DFT results

Ni2In in Pnma, No. 62, +1.5% uniaxial deformation along [001]
functional: PET-MAD-S 1.6 (machine-learned potential)
energy relative to the unstrained cell: 1.405 meV/atom
uniaxial stress, positive in tension: 2.172 GPa

LaMnSi2 in Cmcm, No. 63
functional: SevenNet-0 (machine-learned potential)
shear modulus (Hill average): 37.07 GPa
Young's modulus (Hill average): 98.87 GPa
Poisson's ratio (Hill average): 0.334
longitudinal speed of sound in a polycrystal: 5.157 km/s
transverse speed of sound in a polycrystal: 2.576 km/s
elastic Debye temperature: 324.9 K